DFT results

tetragonal Y5RhAg4 (P4/mmm, No. 123)
functional: DFT-r2SCAN
bare conduction-electron plasma energy E_p: 4.58 eV
minimum Drude plasma frequency over polarization directions: 3.95 eV
lowest plasmon excitation energy: 11.59 eV
localised surface plasmon Q factor (−ε_1/ε_2) for 633 nm light: 0.52
solar absorptance α_s (opaque): 38 %
visible light transmittance of a 10 nm film: 52 %

La4Ni3Pd (Pmm2)
functional: DFT-r2SCAN
bare conduction-electron plasma energy E_p: 4.24 eV
minimum Drude plasma frequency over polarization directions: 3.39 eV
lowest plasmon excitation energy: 11.45 eV
localised surface plasmon Q factor (−ε_1/ε_2) for 633 nm light: 0.09
solar absorptance α_s (opaque): 42 %
visible light transmittance of a 10 nm film: 23 %

rhombohedral PdPt2Ag4 (R-3m, No. 166)
functional: DFT-r2SCAN
bare conduction-electron plasma energy E_p: 6.77 eV
minimum Drude plasma frequency over polarization directions: 5.04 eV
localised surface plasmon Q factor (−ε_1/ε_2) for 633 nm light: 0.52
solar absorptance α_s (opaque): 30 %
visible light transmittance of a 10 nm film: 30 %
spectral extent of optical hyperbolicity: 0.00 eV

cubic ordered Ta0.5Nb0.5W (F-43m, No. 216)
functional: DFT-r2SCAN
bare conduction-electron plasma energy E_p: 7.87 eV
lowest plasmon excitation energy: 14.88 eV
localised surface plasmon Q factor (−ε_1/ε_2) for 633 nm light: 0.10
solar absorptance α_s (opaque): 35 %
visible light transmittance of a 10 nm film: 20 %
⟨ε_2^inter⟩ (800–2500 nm): 25

BaSr2Zn2Ge2 (R-3m)
functional: r2SCAN+rVV10
bare conduction-electron plasma energy E_p: 1.75 eV
minimum Drude plasma frequency over polarization directions: 1.51 eV
lowest plasmon excitation energy: 10.63 eV
solar absorptance α_s (opaque): 56 %
visible light transmittance of a 10 nm film: 30 %
spectral extent of optical hyperbolicity: 0.00 eV

tetragonal YHfCu4 (P4/mmm, No. 123)
functional: DFT-r2SCAN
bare conduction-electron plasma energy E_p: 3.72 eV
minimum Drude plasma frequency over polarization directions: 2.23 eV
lowest plasmon excitation energy: 12.33 eV
solar absorptance α_s (opaque): 48 %
visible light transmittance of a 10 nm film: 25 %
spectral extent of optical hyperbolicity: 0.00 eV

hexagonal HfCo3B2 (P6/mmm, No. 191)
functional: DFT-r2SCAN
bare conduction-electron plasma energy E_p: 4.61 eV
minimum Drude plasma frequency over polarization directions: 2.91 eV
lowest plasmon excitation energy: 16.15 eV
localised surface plasmon Q factor (−ε_1/ε_2) for 633 nm light: 0.14
solar absorptance α_s (opaque): 39 %
visible light transmittance of a 10 nm film: 23 %

monoclinic YNbB3 (P2_1/m, No. 11)
functional: DFT-r2SCAN
bare conduction-electron plasma energy E_p: 3.23 eV
minimum Drude plasma frequency over polarization directions: 2.17 eV
lowest plasmon excitation energy: 19.31 eV
solar absorptance α_s (opaque): 47 %
visible light transmittance of a 10 nm film: 26 %
spectral extent of optical hyperbolicity: 0.00 eV

tetragonal Rh2PdSi (P4/mmm, No. 123)
functional: DFT-r2SCAN
bare conduction-electron plasma energy E_p: 5.93 eV
minimum Drude plasma frequency over polarization directions: 3.69 eV
lowest plasmon excitation energy: 18.91 eV
localised surface plasmon Q factor (−ε_1/ε_2) for 633 nm light: 0.48
solar absorptance α_s (opaque): 34 %
visible light transmittance of a 10 nm film: 24 %

tetragonal LaPdSi3 (I4mm, No. 107)
functional: DFT-r2SCAN
bare conduction-electron plasma energy E_p: 4.76 eV
minimum Drude plasma frequency over polarization directions: 2.70 eV
lowest plasmon excitation energy: 15.57 eV
solar absorptance α_s (opaque): 42 %
visible light transmittance of a 10 nm film: 19 %
spectral extent of optical hyperbolicity: 0.00 eV

trigonal CaAgAu2Al2 (P-3m1, No. 164)
functional: DFT-r2SCAN
bare conduction-electron plasma energy E_p: 6.07 eV
minimum Drude plasma frequency over polarization directions: 4.16 eV
lowest plasmon excitation energy: 7.89 eV
localised surface plasmon Q factor (−ε_1/ε_2) for 633 nm light: 0.42
solar absorptance α_s (opaque): 31 %
visible light transmittance of a 10 nm film: 31 %

hexagonal Zr5GaSn3 (P6_3/mcm, No. 193)
functional: DFT-r2SCAN
bare conduction-electron plasma energy E_p: 2.76 eV
minimum Drude plasma frequency over polarization directions: 2.02 eV
lowest plasmon excitation energy: 16.85 eV
solar absorptance α_s (opaque): 49 %
visible light transmittance of a 10 nm film: 25 %
spectral extent of optical hyperbolicity: 0.00 eV

SrScIn2 (Pmma)
functional: DFT-r2SCAN
bare conduction-electron plasma energy E_p: 3.58 eV
minimum Drude plasma frequency over polarization directions: 3.11 eV
lowest plasmon excitation energy: 11.47 eV
solar absorptance α_s (opaque): 44 %
visible light transmittance of a 10 nm film: 24 %
spectral extent of optical hyperbolicity: 0.00 eV

Pd3In2As (Cmcm)
functional: DFT-r2SCAN
bare conduction-electron plasma energy E_p: 4.46 eV
minimum Drude plasma frequency over polarization directions: 4.25 eV
lowest plasmon excitation energy: 10.88 eV
localised surface plasmon Q factor (−ε_1/ε_2) for 633 nm light: 0.50
solar absorptance α_s (opaque): 36 %
visible light transmittance of a 10 nm film: 31 %

orthorhombic Hf4Al11Si (Pmmm, No. 47)
functional: DFT-r2SCAN
bare conduction-electron plasma energy E_p: 4.52 eV
minimum Drude plasma frequency over polarization directions: 3.46 eV
lowest plasmon excitation energy: 16.90 eV
localised surface plasmon Q factor (−ε_1/ε_2) for 633 nm light: 0.00
solar absorptance α_s (opaque): 40 %
visible light transmittance of a 10 nm film: 16 %

orthorhombic ordered YAs0.2P0.8 (Immm, No. 71)
functional: DFT-r2SCAN
bare conduction-electron plasma energy E_p: 1.72 eV
lowest plasmon excitation energy: 10.95 eV
solar absorptance α_s (opaque): 63 %
visible light transmittance of a 10 nm film: 41 %
spectral extent of optical hyperbolicity: 0.00 eV
⟨ε_2^inter⟩ (800–2500 nm): 6.1